First-principles data

crystal  space group  method  energy of formation [eV/atom]
Li3PmSc2S6  C2/m, #12  r2SCAN meta-GGA  -2.02
V2Rh3Zn  P4/mmm, #123  r2SCAN meta-GGA  -0.46
Tl2BaCr2O8  R-3m, #166  r2SCAN meta-GGA  -2.03
Sn3AsS2  I4/mmm  r2SCAN meta-GGA  -0.27
Ba2Ca2Bi2S  I4/mmm, #139  r2SCAN+rVV10  -1.57
MgRh4Zn2Si  P4/mmm, #123  r2SCAN meta-GGA  -0.67
K2Zn2Te2S  C2/m, #12  r2SCAN+rVV10  -0.97
RaPa2N4  Fd-3m, #227  r2SCAN meta-GGA  -1.67